AgCuHPS4 (P1) by r²SCAN+D3(BJ) (remark: doubtful: it includes the strain energy of another functional's geometry) -> energy of mixing from Ag2HPS4 and Cu2HPS4 in the P1 structure 0.887 meV/atom